First-principles data

Compound	System	Functional	Remark	O K-edge XANES onset shift (same atom, with defect minus without) [eV]	Shift of the intensity-weighted mean energy of the O K-edge absorption vs. the same atom with the defect absent [eV]
amorphous In-Ga-Zn oxide (In:Ga:Zn = 4:1:1)	O atom (neighbours Ga at 1.83 Å (which has 4 O), Zn at 2.02 Å (4 O), In at 2.09 Å (5 O); 2.58 Å from the defect) at an O vacancy (charge +2; the missing O was bonded to 2 In, 1 Ga and 1 Zn; nearest metals Zn at 2.2 Å, Ga at 2.3 Å, In at 2.5 Å, In at 2.5 Å and Ga at 3.2 Å)	LAK with a full core hole on r2SCAN geometries	such values missed their lab check; a learned potential made the glass; includes a lasting rearrangement of the glass	-0.36	-0.07
InGaZnO4 (amorphous, quench rate = 270 K/ps)	O atom (neighbours Ga at 2.01 Å (which has 5 O), In at 2.11 Å (5 O), In at 2.17 Å (6 O); 2.05 Å from the defect) at an O vacancy (charge +2; the missing O was bonded to 3 In and 1 Ga; nearest metals In at 2.0 Å, In at 2.2 Å, Ga at 2.8 Å, In at 2.8 Å and In at 3.5 Å)	LAK with a full core hole on r2SCAN geometries	such values missed their lab check; a learned potential made the glass; the structure isn't a minimum in HSE06; includes a lasting rearrangement of the glass	-0.71	-0.18